Q: What does HISS give for a (010) film of Zr2O (about 8 Å thick, with Ti for the outermost Zr) (remark: doubtful: this k-mesh is coarse for a metal)?
A: The work function Φ is 3.05 eV.

Task: estimate the MACE-MPA-0 (machine-learned potential) result for Al<sub>4</sub>Co<sub>8</sub>ScZr<sub>3</sub> (space group Pm-3m).
Answer: formation enthalpy -0.45 eV per atom

Q: What does DFT (r2SCAN) give for BrClHNa(010) (space group Cm) (8.8 Å film)?
A: The film thickness t from the outermost nuclear positions is 6.986 Å and the minimum nearest-neighbour distance is 1.423 Å.

Q: What does DFT (r2SCAN) give for PdAgZnIn (space group F-43m)?
A: The D(E) averaged from about 0.2 eV below to about 0.2 eV above E<sub>F</sub> is 0.268 states/eV per atom and the ⟨v<sub>F</sub>⟩ is 13.05 10⁵ m/s.

Task: estimate the DFT (PBEsol) result for CuLa<sub>2</sub>Pt<sub>4</sub>Si<sub>3</sub> (space group C222).
Answer: lattice constant a 5.944 Å, lattice parameter b 6.097 Å and c-axis length 9.875 Å

Task: estimate the DFT (PBEsol) result for the point defect Mn<sub>Nb</sub> in A15 InNb<sub>3</sub> (1 in 24).
Answer: ΔE<sub>sub</sub> 0.48 eV

Task: estimate the DFT (PBEsol) result for the point defect Cl<sub>N</sub> (site 4 of 7) in N<sub>7</sub>Nb<sub>3</sub>Ta<sub>2</sub>V<sub>2</sub> (space group P3m1) (14.3% Cl) (remark: doubtful).
Answer: net spin magnetisation per cell 0.164 μ_B and largest atomic spin magnetic moment 0.108 μ_B

Task: estimate the r²SCAN+D3(BJ) result for the point defect Zn<sub>Ag</sub> in Ag<sub>3</sub>Pt (space group Pm-3m) (1 in 24).
Answer: ΔE<sub>sub</sub> -0.77 eV

Task: estimate the DFT (r2SCAN) result for Ge<sub>4</sub>La<sub>3</sub>Pt<sub>2</sub> (space group C2/m).
Answer: D(E) averaged from about 0.2 eV below to about 0.2 eV above E<sub>F</sub> 0.451 states/eV per atom

Task: estimate the hybrid DFT (HSE06) result for the point defect Ir<sub>Be</sub> in zinc-blende BeSe (1 in 27) (remark: doubtful).
Answer: computed maximum bandgap in the neighbourhood of the Fermi energy 1.331 eV
In the lab, undoped BeSe (adamantine, F-43m) shows a band gap of 4.3 eV (300 K).

Task: estimate the DFT (r2SCAN) result for the point defect Vac<sub>Hf</sub> (q = 0) in HfMgO<sub>3</sub> (space group R-3) (40-atom cell, from the pure elements).
Answer: ΔE<sub>f</sub> 16.35 eV

Task: estimate the r²SCAN+D3(BJ)+SOC result for Au<sub>4</sub>In<sub>2</sub>SbSn(100) (space group I4/mmm) (14.0 Å film).
Answer: work function Φ 4.35 eV

Q: What does HSEsol give for Ga<sub>5</sub>PtSc<sub>3</sub>(10-10) (space group P-62m) (11.4 Å film)?
A: The computed band-gap energy is 0.00 eV.

Task: estimate the DFT (PBEsol) result for the point defect Cd<sub>Te</sub> (q = 0) (site 3 of 5) in Cd<sub>2</sub>Te<sub>5</sub>Zn<sub>3</sub> (space group R3m) (40-atom cell, from the pure elements).
Answer: ΔE<sub>f</sub> 2.81 eV

Q: What does DFT (PBEsol) give for Ga<sub>7</sub>N<sub>3</sub>Sb<sub>4</sub> (space group R3)?
A: The computed band-gap energy is 0.00 eV.

Q: What does SCAN give for Ga<sub>2</sub>PdPtTi<sub>2</sub> (space group P-6m2)?
A: The formation enthalpy is -0.90 eV per atom.